Computed values

| Formula | Space group | Theory | Result |
|---|---|---|---|
| Co1 Pt9 Sn2 | P4/mmm, no. 123 | r2SCAN meta-GGA | electron occupation of the 3d subshell per cobalt atom 7.5; band center ε_3d − EF of occupied Co states -3.10 eV; electron occupation of the 5d subshell per platinum atom 9.0; band center ε_5d − EF of occupied Pt states -3.44 eV; electron occupation of the 5s subshell per tin atom 1.4; band center ε_5s − EF of occupied Sn states -8.14 eV |
| CuNi2Ti3(PO4)6 | P1 | r2SCAN+U | hull distance 37 meV/atom; theoretical density 3.46 g/cc |
| Ca1 Cl5 Rb1 Sn1 | C2/c, no. 15 | r2SCAN+rVV10 | average Bader volume per Rb atom 27.9 Å^3; average Bader volume per Ca atom 13.4 Å^3; average Bader volume per Sn atom 24.1 Å^3; average Bader volume per Cl atom 34.9 Å^3 |
| C5H12CdCl3N | Cc | r2SCAN+rVV10 | second-order elastic constant C46 -1.1 GPa |
| CsCl-type TbMg | - | r2SCAN meta-GGA | Drude plasma frequency 3.86 eV; RMS Fermi velocity 3.39 ×10⁵ m/s; bulk resistivity × electron mean free path 12.0 ×10⁻¹⁶ Ω m² |
| C2 Li1 Mn1 O6 | P-1, no. 2 | r2SCAN+U | me* 9.00 m_e |
| InPSe2S2 | P1 | r2SCAN + spin-orbit coupling | VB spin splitting 7 meV; VB spin-splitting coefficient α 0.11 eV Å; CB spin splitting 0.00 meV; conduction-band spin-splitting coefficient α 0.08 eV Å |
| F12 Ni1 Rb2 Rh3 | R-3m, no. 166 | HSE06 hybrid DFT | computed single-spin-channel band gap 3.75 eV |
| F5 I1 N2 O4 | P-1, no. 2 | r2SCAN+rVV10 | elastic shear modulus 8.7 GPa; Young's modulus 22.3 GPa; negative ratio of transverse to axial strain 0.28; theoretical density 3.30 g/cc; bulk modulus 16.3 GPa; universal elastic anisotropy (AU) 1.3 |
| Ba6 Ir1 P1 | P-31m, no. 162 | r2SCAN+rVV10 | total DOS at the Fermi energy calculated with SOC 0.75 per eV per atom |
| Ba4TiRu3O12 | R-3m | r2SCAN meta-GGA | me* (∥ ab) 5.9 m_e; electron m* (∥ c) 8.8 m_e |
| PbHBrF2 | P21/m | r2SCAN shifted to the HSE06 gap + spin-orbit coupling | RI (long-wavelength limit) 2.06; ion-clamped dielectric constant 4.24; refractive index at 589 nm 2.14; double refraction at long wavelengths 0.222; Δn at 589 nm 0.275; constringence 17 |